r2SCAN+rVV10 gives a free-standing HfO2 slab (parent phase: polar orthorhombic Pca21, orientation: (101), cation layers: 8) (c as the polar axis, uptake of 3 HF per surface in a 36 Å² cell) (remark: not checked against measurements; it may have no barrier to the lower form; only metastable) a mean bond length of F bound to 1 cation (at the polarization's positive face) of 1.97 Å, a mean Bader charge of F bound to 1 cation (at the polarization's positive face) of -0.74 e, an average bond length d_avg of F coordinated to 2 metal atoms at the surface with positive polarization charge of 2.13 Å, a ⟨q_Bader⟩ of F_2c at the positive polar surface of -0.77 e, an average bond length d_avg of O coordinated to 3 metal atoms at the surface with positive polarization charge of 2.06 Å and a ⟨q_Bader⟩ of O_3c at the positive polar surface of -1.28 e.
r2SCAN+rVV10 gives a free-standing Hf0.5Zr0.5O2 slab (parent phase: polar orthorhombic Pca21, orientation: (100), cation layers: 6) (P ∥ c, alternating Hf/Zr planes, 2 HF(ads)/26 Å² on each face) (remark: not checked against measurements) a mean bond length of F bound to 1 cation (at the polarization's negative face) of 1.98 Å, a mean Bader charge of F bound to 1 cation (at the polarization's negative face) of -0.73 e, a mean M–(μ_2-F) bond distance on the face with negative bound charge of 2.14 Å, an average net Bader charge of F with 2 cation neighbors at the P− surface of -0.78 e, a mean M–(μ_3-O) bond distance on the face with negative bound charge of 2.13 Å and an average net Bader charge of O with 3 cation neighbors at the P− surface of -1.33 e.
r2SCAN+rVV10 predicts that a free-standing (100) film of 6 cation layers cut from monoclinic (P21/c) ZrO2 (with 1 × (O replaced by 2 F) on each face per 28 Å² cell) (remark: not checked against measurements) has an average bond length of surface F bonded to 1 cation of 1.91 Å, a Bader charge averaged over surface F atoms with 1 cation–F bond of -0.68 e, a mean cation–F bond length for 2-coordinate F at the surface of 2.11 Å, a Bader partial charge averaged over surface fluorine atoms bridging 2 cations of -0.75 e, a mean cation–O bond length for 2-coordinate O at the surface of 1.96 Å and a Bader partial charge averaged over surface oxygen atoms bridging 2 cations of -1.19 e.
r2SCAN+rVV10 gives free-standing α-Al2O3 in the corundum structure (R-3c, (11-20) slab, thickness = 6 cation layers) (indices for (a, b, c) = (4.8, 4.8, 13.0) Å, 4 HF(ads) per 36 Å² on each side) (remark: not checked against measurements) an average bond length of surface F bonded to 1 cation of 1.70 Å, a Bader charge averaged over surface F atoms with 1 cation–F bond of -0.86 e, a mean cation–F bond length for 2-coordinate F at the surface of 1.82 Å, a Bader partial charge averaged over surface fluorine atoms bridging 2 cations of -0.87 e, a mean cation–O bond length for 4-coordinate O at the surface of 1.90 Å and a Bader partial charge averaged over surface oxygen atoms bridging 4 cations of -1.67 e.
r2SCAN+rVV10 predicts that anatase TiO2 (101) (bulk I41/amd, free-standing slab, 4 cation layers) (2×1 slab model with a 39 Å² cross section, 4 HF added to each of its two faces) (remark: not checked against measurements; some molecules are loosely bound and turn easily; sensitive to the arrangement of H) has a mean bond length of F bound to 1 cation (at the face with the lower vacuum level) of 1.87 Å, a mean Bader charge of F bound to 1 cation (at the face with the lower vacuum level) of -0.70 e, an average M–F_2c bond length at the lower-vacuum-level surface of 2.01 Å, an average Bader charge of 2-fold cation-coordinated fluorine at the lower-vacuum-level surface of -0.72 e, a mean Bader charge of FH bound to no cations (at the face with the lower vacuum level) of -0.01 e and an average M–O_2c bond length at the lower-vacuum-level surface of 1.87 Å.
r2SCAN+rVV10 gives an unsupported w-AlN(10-10) film (P6_3mc, 6 cation layers) (2×1 slab model with a 31 Å² cross section, 3 HF added to each of its two faces) (remark: not checked against measurements) an average bond length of surface F bonded to 1 cation of 1.67 Å, a Bader charge averaged over surface F atoms with 1 cation–F bond of -0.86 e, a mean net charge (Bader) on surface FH with no bonded cation neighbours of -0.01 e, a mean cation–N bond length for 4-coordinate N at the surface of 1.88 Å, a Bader partial charge averaged over surface nitrogen atoms bridging 4 cations of -2.41 e and a mean cation–NH bond distance for 3-fold coordinated NH at the surface of 1.88 Å.